We ran r2SCAN meta-GGA on Os$_2$TcZr$_3$ (space group Cmcm) (remark: the magnetic order is undecided) and found that its magnetic moment per atom is 0.05 Bohr magnetons per atom.
We ran r2SCAN meta-GGA on PaIr2B2C (space group I4/mmm) and found that its magnetic moment per atom is 0.11 Bohr magnetons per atom.
We ran r2SCAN meta-GGA on Li$_5$CsS$_3$ (space group Pnnm) and found that its magnetic moment per atom is 0.00 Bohr magnetons per atom.
When famatinite (Cu$_3$SbS$_4$) is calculated with HSE06 hybrid DFT, the magnetic moment per atom is 0.00 Bohr magnetons per atom.
When thallium indium selenide (space group R3m) is calculated with r²SCAN+rVV10, the magnetic moment per atom is 0.00 Bohr magnetons per atom.
When K$_2$ClF$_6$H (space group P2$_1$/c) is calculated with HSE06 hybrid DFT, the magnetic moment per atom is 0.00 Bohr magnetons per atom.
When cesium diiodobromide (space group R3m) is calculated with r²SCAN+rVV10, the magnetic moment per atom is 0.00 Bohr magnetons per atom.
When nickel monotelluride (space group R3m) is calculated with r²SCAN+rVV10, the magnetic moment per atom is 0.00 Bohr magnetons per atom.
When Cs$_3$Ge$_2$I$_2$Cl$_5$ (space group I4/mmm) is calculated with r²SCAN+rVV10, the magnetic moment per atom is 0.00 Bohr magnetons per atom.
When InMg$_3$LiTe$_4$ (space group P3m1) is calculated with r²SCAN+rVV10, the magnetic moment per atom is 0.00 Bohr magnetons per atom.
When Au$_4$P$_2$S$_6$ (space group C2/m) is calculated with r²SCAN+D4, the magnetic moment per atom is 0.00 Bohr magnetons per atom.
When BaRb$_2$S$_2$ (space group P-3m1) is calculated with r2SCAN meta-GGA, the magnetic moment per atom is 0.00 Bohr magnetons per atom.
When NaGaTi2O2 (space group P-3m1) is calculated with r2SCAN meta-GGA, the magnetic moment per atom is 0.00 Bohr magnetons per atom.
We ran rev-vdW-DF2 on tungsten(VI) dioxydiiodide (space group I4/mmm) and found that its magnetic moment per atom is 0.00 Bohr magnetons per atom.
We ran r²SCAN+U on CoNiF$_4$ (space group Cmmm) and found that its magnetic moment per atom is 0.17 Bohr magnetons per atom.
We ran r2SCAN meta-GGA on HfCo2Ge2 (space group I4/mmm) and found that its magnetic moment per atom is 0.00 Bohr magnetons per atom.
We ran r2SCAN meta-GGA on NaSrAg4 (space group F-43m) and found that its magnetic moment per atom is 0.00 Bohr magnetons per atom.
We ran r²SCAN+rVV10 on WOCl3 (space group Imm2) and found that its magnetic moment per atom is 0.00 Bohr magnetons per atom.
When Na2NiRuAs2 (space group P-4m2) is calculated with r2SCAN meta-GGA (remark: the magnetic order is undecided), the magnetic moment per atom is 0.13 Bohr magnetons per atom.
When Mg3ZnTa2O9 (space group P3c1) is calculated with r²SCAN+rVV10, the magnetic moment per atom is 0.00 Bohr magnetons per atom.
We ran r²SCAN+rVV10 on Sn2P2Se6 (space group Pc) and found that its magnetic moment per atom is 0.00 Bohr magnetons per atom.
When K2PdO2 (space group Immm) is calculated with r²SCAN+rVV10, the magnetic moment per atom is 0.00 Bohr magnetons per atom.
When Cu$_2$SmLiP$_2$ (space group P-3m1) is calculated with r2SCAN meta-GGA (remark: 4f moments left out), the magnetic moment per atom is 0.00 Bohr magnetons per atom.
When ScTlTe$_2$ (space group I4/mcm) is calculated with r²SCAN+rVV10, the magnetic moment per atom is 0.00 Bohr magnetons per atom.
We ran r2SCAN meta-GGA on rock-salt ScC (space group Fm-3m) and found that its magnetic moment per atom is 0.00 Bohr magnetons per atom.
We ran r²SCAN+rVV10 on rock-salt GeS (space group Fm-3m) and found that its magnetic moment per atom is 0.00 Bohr magnetons per atom.
We ran r²SCAN+rVV10 on WNbRbO$_6$ (space group Imma) and found that its magnetic moment per atom is 0.00 Bohr magnetons per atom.
When Nb$_7$Ti$_2$S (space group Amm2) is calculated with r2SCAN meta-GGA, the magnetic moment per atom is 0.00 Bohr magnetons per atom.
We ran r2SCAN meta-GGA on Mg$_2$LiNaCl$_6$ (space group R3) and found that its magnetic moment per atom is 0.00 Bohr magnetons per atom.
We ran r²SCAN+rVV10 on AgRbTe (space group I4$_1$md) and found that its magnetic moment per atom is 0.00 Bohr magnetons per atom.
When PaN (space group Fm-3m) is calculated with r2SCAN meta-GGA, the magnetic moment per atom is 0.00 Bohr magnetons per atom.
We ran r2SCAN meta-GGA on PtTh$_2$C$_2$ (space group I4/mmm) and found that its magnetic moment per atom is 0.00 Bohr magnetons per atom.